First-principles data

Mg3Hf2ZrN6 (C2/m) / DFT-r2SCAN / mean longitudinal polar phonon: 79 meV
pyrite-type CdSe2 (Pa-3) / r²SCAN+rVV10 and r²SCAN / mean longitudinal polar phonon: 18 meV
Ba3Ir2H12 (P-3m1) / DFT-r2SCAN / mean longitudinal polar phonon: 24 meV
Sc2GeSe4 (Fd-3m) / r²SCAN+rVV10 and r²SCAN / mean longitudinal polar phonon: 33 meV
PtAsP (P213) / DFT-r2SCAN / mean longitudinal polar phonon: 32 meV
Ca2GaVO6 (P21/c) / DFT-r2SCAN / mean longitudinal polar phonon: 80 meV
RbGa3(SeO3)2F6 (P63mc) / DFT-r2SCAN / mean longitudinal polar phonon: 34 meV
BiIrTe (P213) / DFT-r2SCAN / mean longitudinal polar phonon: 19 meV
Sr2InAlS5 (Cmc21) / DFT-r2SCAN / mean longitudinal polar phonon: 29 meV
CuPt-ordered GaAlAs2 (R3m) / DFT-r2SCAN / mean longitudinal polar phonon: 41 meV
AgMgInSe3 (Cm) / r²SCAN+rVV10 and r²SCAN / mean longitudinal polar phonon: 27 meV
In2AlN3 (Cmc21) / DFT-r2SCAN / mean longitudinal polar phonon: 78 meV
Ba3SmInS6 (R-3c) / r²SCAN+rVV10 and r²SCAN / mean longitudinal polar phonon: 33 meV
Pd2OCl2 (I41/amd) / DFT-r2SCAN / mean longitudinal polar phonon: 31 meV
HgCN2 (P21/c) / r²SCAN+rVV10 and r²SCAN / mean longitudinal polar phonon: 28 meV
KGaH4 (Pnma) / DFT-r2SCAN / mean longitudinal polar phonon: 38 meV
Ca3AlAs3 (Pnma) / DFT-r2SCAN / mean longitudinal polar phonon: 29 meV
ScI3 (R-3) / r²SCAN+rVV10 and r²SCAN / mean longitudinal polar phonon: 27 meV
Na2MoO2F4 (P21/c) / DFT-r2SCAN / mean longitudinal polar phonon: 48 meV
CaMg2AsP (P3m1) / DFT-r2SCAN / mean longitudinal polar phonon: 37 meV
YAgOTe (P4/nmm) / DFT-r2SCAN / mean longitudinal polar phonon: 31 meV
Ba3SrSi2 (Pmc21) / DFT-r2SCAN / mean longitudinal polar phonon: 22 meV
phosgenite (Pb2(CO3)Cl2) / DFT-r2SCAN / mean longitudinal polar phonon: 28 meV
sulvanite Cu3VS4 (P-43m) / DFT-r2SCAN / mean longitudinal polar phonon: 47 meV